Calculated properties

Within harmonic transition-state theory on r2SCAN+rVV10//rev-vdW-DF2, the reaction Ir(MeCp)(cod)* → Ir(MeCp)* + cod* on Ir(111) precovered with 5.6 NH per nm² (1.61 nm² cell, cod: 1,5-cyclooctadiene) (remark: the same calculation in rev-vdW-DF2 missed its lab check on clean surfaces' barriers; the layer has a lower arrangement that the search missed; the search may have missed a lower arrangement of the layer; the path may rise further; only an estimate, as no saddle converged; may be too fast, as any rise to the separated fragments isn't counted) is found to have a log10(k1/s⁻¹), forward step, T = 200 °C of -10.5, a log10(k1/s⁻¹), forward step, T = 300 °C of -6.2, a log10(k1/s⁻¹), forward step, T = 400 °C of -3.2 and a common logarithm of the reaction probability per surface collision from the gas phase at 300 °C, layer blocking not included of -13.1.
the reaction Ru(Me-amd)2(CO)2* + O* → Ru(Me-amd)(CO)2* + CH3NC(CH3)(O)NCH3* on Ru(0001) (Me-amd: N,N'-dimethylacetamidinate) was studied in harmonic transition-state theory on r2SCAN+rVV10//rev-vdW-DF2 (remark: the same calculation in rev-vdW-DF2 missed its lab check on barriers; the saddle is only one stage's, and another may be higher; the barrier may be far too high, as the path may not begin at the reactant's lowest pose; DFT didn't follow the whole path), where its log10(kf/s⁻¹) at 200 °C, per site at unit coverages equals -13.6, its log10(kf/s⁻¹) at 300 °C, per site at unit coverages equals -9.0 and its log10(kf/s⁻¹) at 400 °C, per site at unit coverages equals -5.7.
Within harmonic transition-state theory on r2SCAN+rVV10//rev-vdW-DF2, the fragmentation of surface-bound Rh(cyclo[C(CHCH3)CHCHCHCH])(cod) into Rh(cod) and cyclo[C(CHCH3)CHCHCHCH] adsorbates on rhodium (211) (cod: 1,5-cyclooctadiene) (remark: the same calculation in rev-vdW-DF2 missed its lab check on barriers; a bond is so stretched that an adsorbate may be little more than its pieces; an adsorbate's ring lies on the surface, and has nearly left its metal; the slab's lower magnetic state isn't used) is found to have a log10(k1/s⁻¹), forward step, T = 200 °C of 9.6, a log10(k1/s⁻¹), forward step, T = 300 °C of 10.1 and a log10(k1/s⁻¹), forward step, T = 400 °C of 10.4.
Zr(CH3)2* + H* → Zr(CH3)* + CH4* on Al-terminated D0₂₃-ZrAl3(110) was studied in harmonic transition-state theory on RPBE//rev-vdW-DF2 (remark: the saddle is only one stage's, and another may be higher; DFT didn't follow the whole path), where its log10(kf/s⁻¹) at 200 °C, per site at unit coverages equals 5.1, its log10(kf/s⁻¹) at 300 °C, per site at unit coverages equals 6.6, its log10(kf/s⁻¹) at 400 °C, per site at unit coverages equals 7.7 and its common logarithm of the rate constant of the back reaction in s⁻¹ per site, at 300 °C and unit coverages equals 1.9.
Within harmonic transition-state theory on rev-vdW-DF2, Mo((CH3)3CN)2(N(CH3)2)2* dissociating to Mo((CH3)3CN)2(N(CH3)2)* + N(CH3)2* on Mo(110) with θ(Al) = 14.3 nm⁻² (periodic surface cell of 1.75 square nanometres) (remark: this method missed its lab check on clean surfaces' barriers; may be too fast, as any rise to the separated fragments isn't counted) is found to have a log10(k1/s⁻¹), forward step, T = 200 °C of 10.7, a log10(k1/s⁻¹), forward step, T = 300 °C of 11.1, a log10(k1/s⁻¹), forward step, T = 400 °C of 11.3 and a log10 of the reaction probability per gas-surface collision at 300 °C of 0.0.
Within harmonic transition-state theory on r2SCAN+rVV10//rev-vdW-DF2, the elementary step CH2CCHC(CH2)O* → CH2C(O)CHCCH* + H* at the Al/Ru-terminated (110) surface of RuAl (remark: the same calculation in rev-vdW-DF2 missed its lab check on barriers; the slab's lower magnetic state isn't used) is found to have a log10(k1/s⁻¹), forward step, T = 200 °C of 12.3, a log10(k1/s⁻¹), forward step, T = 300 °C of 12.5, a log10(k1/s⁻¹), forward step, T = 400 °C of 12.6 and a common logarithm of the rate constant of the back reaction in s⁻¹ per site, at 300 °C and unit coverages of 6.7.
Within harmonic transition-state theory on r2SCAN+rVV10//rev-vdW-DF2, the reaction SiF2* → SiF* + F* on Co/Si-terminated CoSi2(110) (remark: the same calculation in rev-vdW-DF2 missed its lab check on barriers) is found to have a log10(k1/s⁻¹), forward step, T = 200 °C of 4.3, a log10(k1/s⁻¹), forward step, T = 300 °C of 5.7, a log10(k1/s⁻¹), forward step, T = 400 °C of 6.7, a common logarithm of the rate constant of the back reaction in s⁻¹ per site, at 300 °C and unit coverages of 3.4 and a log10 of the reaction probability per gas-surface collision at 300 °C of 0.0.
the reaction CoCp2* → Co(Cp)* + (Cp)* on Co/Si-terminated CoSi(100) precovered with 20.5 Co per nm² (1.56 nm² cell) was studied in harmonic transition-state theory on rev-vdW-DF2 (remark: this method missed its lab check on clean surfaces' barriers; it may split as it lands; the path may rise further; only an estimate, as no saddle converged; may be too fast, as any rise to the separated fragments isn't counted), where its log10(k1/s⁻¹), forward step, T = 200 °C equals 4.8, its log10(k1/s⁻¹), forward step, T = 300 °C equals 6.2 and its log10(k1/s⁻¹), forward step, T = 400 °C equals 7.1.
Within harmonic transition-state theory on optB88-vdW//rev-vdW-DF2, the reaction CH3C(CH2)CH3* → CH3C(CH2)CH2* + H* on Al/Cu-terminated θ-CuAl2(101) (remark: the same calculation in rev-vdW-DF2 missed its lab check on barriers) is found to have a log10(k1/s⁻¹), forward step, T = 200 °C of 6.8, a log10(k1/s⁻¹), forward step, T = 300 °C of 7.7, a log10(k1/s⁻¹), forward step, T = 400 °C of 8.3 and a log10 of the reaction probability per gas-surface collision at 300 °C of -3.8.
Within harmonic transition-state theory on RPBE//rev-vdW-DF2, the reaction SiH3Cl* → SiH3* + Cl* on Si-terminated IrSi(011) (axes b < a < c) precovered with 5.1 F per nm² (1.57 nm² cell) (remark: it may split as it lands; the reactant is unbound in this method, so this means little) is found to have a log10(k1/s⁻¹), forward step, T = 200 °C of -9.9, a log10(k1/s⁻¹), forward step, T = 300 °C of -6.0 and a log10(k1/s⁻¹), forward step, T = 400 °C of -3.3.
the reaction Cu(C2H5)* → Cu* + C2H5* on Al/Cu-terminated η2-CuAl(001) (axes b < c < a) was studied in harmonic transition-state theory on rev-vdW-DF2 (remark: this method missed its lab check on barriers), where its log10(k1/s⁻¹), forward step, T = 200 °C equals 6.3, its log10(k1/s⁻¹), forward step, T = 300 °C equals 7.5, its log10(k1/s⁻¹), forward step, T = 400 °C equals 8.3 and its common logarithm of the rate constant of the back reaction in s⁻¹ per site, at 300 °C and unit coverages equals 7.7.
CHC* decomposition to CH* + C* on Mo/Si-terminated MoSi2 (110) of the tetragonal polymorph was studied in harmonic transition-state theory on optB88-vdW//rev-vdW-DF2 (remark: the same calculation in rev-vdW-DF2 missed its lab check on barriers), where its log10(k1/s⁻¹), forward step, T = 200 °C equals 1.0, its log10(k1/s⁻¹), forward step, T = 300 °C equals 3.1, its log10(k1/s⁻¹), forward step, T = 400 °C equals 4.6 and its common logarithm of the rate constant of the back reaction in s⁻¹ per site, at 300 °C and unit coverages equals -6.0.
the reaction CHCHCCHCHCHC* → CHCCHCHCHC* + CH* on Ni/Si-terminated NiSi(010) (axes b < a < c) was studied in harmonic transition-state theory on rev-vdW-DF2 (remark: this method missed its lab check on barriers; the surface itself rearranges; the barrier may be too low, as DFT didn't follow the whole path), where its log10(k1/s⁻¹), forward step, T = 200 °C equals -0.2, its log10(k1/s⁻¹), forward step, T = 300 °C equals 2.2, its log10(k1/s⁻¹), forward step, T = 400 °C equals 3.8 and its common logarithm of the rate constant of the back reaction in s⁻¹ per site, at 300 °C and unit coverages equals 4.7.
Within harmonic transition-state theory on rev-vdW-DF2, AlH* dissociation to Al* and H* on Al-terminated NiAl(100) (remark: this method missed its lab check on barriers) is found to have a log10(k1/s⁻¹), forward step, T = 200 °C of 8.7, a log10(k1/s⁻¹), forward step, T = 300 °C of 9.4, a log10(k1/s⁻¹), forward step, T = 400 °C of 10.0 and a common logarithm of the rate constant of the back reaction in s⁻¹ per site, at 300 °C and unit coverages of 7.2.
the surface reaction SiH3SiH(a) → SiH3(a) + SiH(a) on (Sc,Si)-terminated ScSi(010) in the c < a < b axis convention was studied in harmonic transition-state theory on r2SCAN+rVV10//rev-vdW-DF2 (remark: the same calculation in rev-vdW-DF2 missed its lab check on barriers; the saddle has no imaginary mode on a rigid slab), where its log10(k1/s⁻¹), forward step, T = 200 °C equals 9.8, its log10(k1/s⁻¹), forward step, T = 300 °C equals 10.3, its log10(k1/s⁻¹), forward step, T = 400 °C equals 10.7 and its common logarithm of the rate constant of the back reaction in s⁻¹ per site, at 300 °C and unit coverages equals 5.9.
H transfer from H2O2* to Me-amd* to form HMe-amd* and OOH* on Co(0001) (HMe-amd: N,N'-dimethylacetamidine, Me-amd: N,N'-dimethylacetamidinate) was studied in harmonic transition-state theory on optB88-vdW//rev-vdW-DF2 (remark: the same calculation in rev-vdW-DF2 missed its lab check on barriers; a reactant or product has no intact minimum), where its log10(kf/s⁻¹) at 200 °C, per site at unit coverages equals 11.5, its log10(kf/s⁻¹) at 300 °C, per site at unit coverages equals 11.4 and its log10(kf/s⁻¹) at 400 °C, per site at unit coverages equals 11.4.